[PBEsol] SrZrPd2 (P4/mmm), -0.5% biaxial strain in the (001) plane: electronic DOS in a window of about ±0.2 eV centered on the Fermi energy = 0.658 states/eV per atom, average vF = 4.045 10⁵ m/s, E_strained − E_unstrained = 0.530 meV/atom, ⟨σ∥⟩ (tension positive) = -0.724 GPa
[r2SCAN] trigonal Ta5VCN2 (P3m1, no. 156) (remark: doubtful): electronic DOS in a window of about ±0.2 eV centered on the Fermi energy = 0.414 states/eV per atom
[SCAN] tetragonal SrTiNiAs2 (I-4m2, no. 119): electronic DOS in a window of about ±0.2 eV centered on the Fermi energy = 0.184 states/eV per atom
[r2SCAN] tetragonal SrZrCo2 (P4/mmm, no. 123), in the CaZrCo2 lattice: electronic DOS in a window of about ±0.2 eV centered on the Fermi energy = 0.587 states/eV per atom, average vF = 4.602 10⁵ m/s, spin polarization near EF = 1.27 %, highest spin moment of any atom = 1.208 Bohr magnetons